DFT results

With GGA-PBEsol, we obtain for cubic Mo (space group Im-3m, #229) (under a constant hydrostatic tension of 2 GPa, in shear on (112) along [-1-11], other stresses relaxed, stress and strain counted from the hydrostatic state) a shear stress based on instantaneous area at a shear strain γ of 19.2% of 15.9 GPa and a shear stress based on instantaneous area at a shear strain γ of 21% of 15.2 GPa. Calculations on ordered Se-for-Si substitution (1 per 16 Si sites) in Si (space group Fd-3m, #227) (neutral Si15Se cell of symmetry F-43m, in shear on (111) along [11-2], other stresses relaxed) with r²SCAN yield a shear stress based on instantaneous area at a shear strain γ of 21% of 5.20 GPa, a shear stress based on instantaneous area at a shear strain γ of 24.5% of 5.92 GPa, a shear stress based on instantaneous area at a shear strain γ of 28% of 6.62 GPa, a shear stress based on instantaneous area at a shear strain γ of 31.5% of 7.21 GPa, a shear stress based on instantaneous area at a shear strain γ of 35% of 7.44 GPa and a shear stress based on instantaneous area at a shear strain γ of 36.8% of 7.33 GPa. With GGA-PBEsol, we obtain for ordered Ga-for-Al substitution (1 per 2 Al sites) in AlN (space group P6_3mc, #186) (wurtzite structure, neutral AlGaN2 cell of symmetry P3m1, Ga fills whole (0001) planes, in shear on (10-10) along [-12-10], other stresses relaxed) a shear stress based on instantaneous area at a shear strain γ of 21% of 17.7 GPa, a shear stress based on instantaneous area at a shear strain γ of 24.5% of 18.3 GPa and a shear stress based on instantaneous area at a shear strain γ of 28% of 17.9 GPa. Calculations on hexagonal GaN (space group P6_3mc, #186) (wurtzite structure, in shear on (11-20) along [0001], other stresses relaxed) with RPBE yield a shear stress based on instantaneous area at a shear strain γ of 1.4% of 1.22 GPa, a shear stress based on instantaneous area at a shear strain γ of 3.5% of 3.04 GPa, a shear stress based on instantaneous area at a shear strain γ of 7% of 6.05 GPa, a shear stress based on instantaneous area at a shear strain γ of 10.5% of 9.02 GPa, a shear stress based on instantaneous area at a shear strain γ of 14% of 11.9 GPa and a shear stress based on instantaneous area at a shear strain γ of 17.5% of 14.7 GPa. With RPBE, we obtain for WSi2 (space group I4/mmm) (C11b structure, in shear on (001) along [100], other stresses relaxed) a shear stress based on instantaneous area at a shear strain γ of 1.4% of 2.75 GPa, a shear stress based on instantaneous area at a shear strain γ of 3.5% of 6.82 GPa, a shear stress based on instantaneous area at a shear strain γ of 7% of 13.2 GPa, a shear stress based on instantaneous area at a shear strain γ of 10.5% of 19.2 GPa, a shear stress based on instantaneous area at a shear strain γ of 14% of 24.7 GPa and a shear stress based on instantaneous area at a shear strain γ of 17.5% of 29.5 GPa. With GGA-PBEsol, we obtain for cubic Au (space group Fm-3m, #225) (in shear on (001) along [110], other stresses relaxed) a shear stress based on instantaneous area at a shear strain γ of 1.4% of 0.46 GPa, a shear stress based on instantaneous area at a shear strain γ of 3.5% of 1.13 GPa and a shear stress based on instantaneous area at a shear strain γ of 7% of 1.94 GPa. Calculations on InP (space group F-43m) (in shear on (001) along [110], other stresses relaxed) with RPBE yield a shear stress based on instantaneous area at a shear strain γ of 1.4% of 0.56 GPa, a shear stress based on instantaneous area at a shear strain γ of 3.5% of 1.40 GPa, a shear stress based on instantaneous area at a shear strain γ of 7% of 2.75 GPa, a shear stress based on instantaneous area at a shear strain γ of 10.5% of 4.04 GPa, a shear stress based on instantaneous area at a shear strain γ of 14% of 5.23 GPa and a shear stress based on instantaneous area at a shear strain γ of 17.5% of 6.26 GPa. Calculations on cubic MgO (space group Fm-3m, #225) (in shear on (001) along [110], other stresses relaxed) with GGA-PBEsol yield a shear stress based on instantaneous area at a shear strain γ of 1.4% of 2.04 GPa, a shear stress based on instantaneous area at a shear strain γ of 3.5% of 5.08 GPa, a shear stress based on instantaneous area at a shear strain γ of 7% of 9.94 GPa, a shear stress based on instantaneous area at a shear strain γ of 10.5% of 14.4 GPa, a shear stress based on instantaneous area at a shear strain γ of 14% of 18.1 GPa and a shear stress based on instantaneous area at a shear strain γ of 17.5% of 21.0 GPa. Calculations on cubic RuAl (space group Pm-3m, #221) (in shear on (123) along [-1-11], other stresses relaxed) with r²SCAN yield a shear stress based on instantaneous area at a shear strain γ of 1.4% of 1.43 GPa, a shear stress based on instantaneous area at a shear strain γ of 3.5% of 3.55 GPa, a shear stress based on instantaneous area at a shear strain γ of 7% of 6.95 GPa, a shear stress based on instantaneous area at a shear strain γ of 10.5% of 10.2 GPa, a shear stress based on instantaneous area at a shear strain γ of 14% of 13.0 GPa and a shear stress based on instantaneous area at a shear strain γ of 17.5% of 15.4 GPa. With r²SCAN, we obtain for ordered Sb-for-As substitution (1 per 4 As sites) in GaAs (space group F-43m, #216) (neutral Ga4As3Sb cell of symmetry P-43m, in shear on (111) along [11-2], other stresses relaxed) a shear stress based on instantaneous area at a shear strain γ of 42% of 5.24 GPa. With GGA-PBEsol, we obtain for cubic Cu (space group Fm-3m, #225) (in shear on (001) along [110], other stresses relaxed) a shear stress based on instantaneous area at a shear strain γ of 1.4% of 1.29 GPa, a shear stress based on instantaneous area at a shear strain γ of 3.5% of 3.17 GPa, a shear stress based on instantaneous area at a shear strain γ of 7% of 5.94 GPa, a shear stress based on instantaneous area at a shear strain γ of 10.5% of 8.06 GPa and a shear stress based on instantaneous area at a shear strain γ of 14% of 9.46 GPa.